Computed values

- a-InGaZnO<sub>4</sub>, O atom (bonded to 3 Ga; 3.88 Å from the defect) at an O vacancy (charge +2; the missing O was bonded to 1 In and 2 Zn; nearest metals In at 2.2 Å, Zn at 2.4 Å, Zn at 2.5 Å, Ga at 2.7 Å and Ga at 2.8 Å): LAK on r²SCAN geometries (remark: such values missed their lab check; a learned potential made the glass) ¹⁷O quadrupole coupling constant (C_Q) 4.91 MHz